Simulation summary

[rSCAN] Li6AsO5Cl [F-43m], +1.5% biaxial strain in the (001) plane: E_strained − E_unstrained = 1.590 meV/atom, average in-plane stress (tensile positive) = 1.497 GPa